We ran HISS on Pt2Pd2Ni5 (C2/m, no. 12) and found that its DOS near E_F (about ±0.2 eV) is 0.298 states/eV per atom, its spin polarisation near the Fermi level is -30.78 % and its largest atomic spin magnetic moment is 1.290 μ_B.
We ran r²SCAN on the (010) surface of La5YSb6 (C2/m) (13.6 Å film) and found that its calculated bandgap energy is 0.00 eV.
When Rh_Ir in Sr2IrNi (R3m, no. 160) (site fraction 1/7) is calculated with PBEsol, the DOS near E_F (about ±0.4 eV) is 1.186 states/eV per atom.
We ran AM05 on a (1 0 0)-oriented Mg2LaInSi surface (I4mm, no. 107) (8.8 Å thick) (remark: doubtful: it includes the strain energy of another functional's geometry) and found that its γ_surf is 1.14 J/m^2.
When the (110) surface of K2OsBr6 (C2/m) (17.6 Å film) is calculated with HSE06, the magnetic moment per atom is 0.22 μB/atom.
When neutral Ta_Sb in Ti5TaSb2 (P-4m2, no. 115) (relative to the pure elements, supercell of 32 atoms) is calculated with PBEsol, the ΔE_f is 1.15 eV.
We ran HSE06 on the (100) surface of BaPdSiGe2 (I4mm) (9.0 Å film) and found that its electron work function is 3.65 eV.
When a (0 1 0)-oriented K2HgTe2 surface (C2/m, no. 12) (10.6 Å thick) is calculated with HISS, the calculated direct band gap is 2.813 eV.
When neutral Vac_Cl in CsCrVCl6 (P312, no. 149) (supercell of 27 atoms) is calculated with r²SCAN, the net spin magnetization integrated over the cell is 19 μ_B and the largest atomic spin magnetic moment is 3.531 μ_B.
When the (0001) surface of Sc4Pd2Ag (R-3m) (7.4 Å film) is calculated with HSE06, the electron work function is 2.81 eV.
We ran optB86b-vdW on VSiGe (P3112) and found that its DOS near E_F (about ±0.4 eV) is 0.495 states/eV per atom.
We ran PBEsol on Yb5Sn3 (I4/mcm, no. 140) (remark: doubtful: it relaxed to a cell whose proportions differ from the given one's by over 8%) and found that its DOS near E_F (about ±0.4 eV) is 8.527 states/eV per atom.
We ran TM on a (1 0 0)-oriented BaPtGa surface (P4/nmm, no. 129) (11.6 Å thick) (remark: doubtful: it includes the strain energy of another functional's geometry) and found that its γ_surf is 0.83 J/m^2.
When a (0 1 0)-oriented Ca2PdCuAl4 surface (Amm2, no. 38) (10.4 Å thick) is calculated with HSE06, the electron work function is 3.74 eV.
When neutral Sb_Si (site 2 of 2) in La5Si2Sb (Fmmm, no. 69) (relative to the pure elements, supercell of 32 atoms) is calculated with MACE-MPA-0 (machine-learned potential), the ΔE_f is -0.69 eV.
When neutral O_i in BaCuN (P-1, no. 2) (relative to the pure elements, supercell of 36 atoms) is calculated with vdW-DF2 (remark: doubtful: it includes the strain energy of another functional's geometry), the ΔE_f is -2.32 eV.
When a (10-10) film of Ta2W9Mo (about 8 Å thick ({211} on the underlying cubic axes), with Re for the outermost W) is calculated with HSE06, the calculated bandgap energy is 0.00 eV.
When a (10-10)-oriented LaScNi2Sn2 surface (P-3m1, no. 164) (11.5 Å thick) is calculated with HSE03, the DOS near E_F (about ±0.2 eV) is 0.622 states/eV per atom.
When Al3In2P2Sb3 (Imm2) is calculated with r²SCAN, the avg. distance from Al to its 4 NNs is 2.570 Å.
When TiTa3Nb2Ge3 (R3, no. 146) is calculated with MS1, the cell volume per atom is 17.7 Å^3/atom.
When neutral V_P (site 3 of 8) in ordered In0.25Ga0.625Al0.125P (P3m1, no. 156) (relative to the pure elements, supercell of 48 atoms) is calculated with MACE-MPA-0+D3(BJ) (machine-learned potential), the ΔE_f is 0.82 eV.
When Bi_Cd (site 1 of 3) in ordered Cd0.375Hg0.625Se (Pm, no. 6) (site fraction 1/6) is calculated with AM05, the calculated energy gap between occupied and unoccupied states is 0.000 eV.
We ran HSE06 on a (10-11)-oriented PdAu2 surface (R-3m, no. 166) (3.7 Å thick) and found that its DOS near E_F (about ±0.2 eV) is 0.418 states/eV per atom.
When Ni4Cu (I4/m, no. 87) is calculated with r²SCAN, the DOS near E_F (about ±0.2 eV) is 0.973 states/eV per atom, the spin polarisation near the Fermi level is -68.42 % and the largest atomic spin magnetic moment is 0.725 μ_B.
We ran BLYP on As substituting for Se in antifluorite Na2Se (Fm-3m) (1 in 8) and found that its calculated largest energy gap near the Fermi level is 1.352 eV and its calculated energy gap between occupied and unoccupied states is 0.000 eV.
We ran HSEsol on a (1 1 0)-oriented CoPtNi2 surface (P4mm, no. 99) (5.5 Å thick) and found that its calculated bandgap energy is 0.00 eV.
We ran SG4 on the (110) surface of SrAuAg (Pnma) (7.9 Å film) and found that its DOS near E_F (about ±0.2 eV) is 0.444 states/eV per atom.
When a (1 0 0)-oriented Zn2AlNO2 surface (Cmc21, no. 36) (9.5 Å thick) is calculated with r2SCAN+D3(BJ)-ATM, the electron affinity is 3.29 eV.
When neutral V_In (site 2 of 4) in In6P5As (Pmm2, no. 25) (relative to the pure elements, supercell of 24 atoms) is calculated with SOGGA (remark: doubtful: it includes the strain energy of another functional's geometry), the ΔE_f is 4.32 eV.
When a (11-20)-oriented Na2ZrTeO6 surface (R-3, no. 148) (8.3 Å thick) is calculated with HSE06, the γ_surf is 1.38 J/m^2.
When In_Au in PtPd2Au (C2/m, no. 12) (site fraction 1/9) is calculated with PBEsol, the ΔE_sub is -1.33 eV.
When the (11-20) surface plane of calcium hafnate (CaHfO3) (R-3, no. 148) (8.3 Å thick) is calculated with HSE06, the electron affinity is 1.79 eV.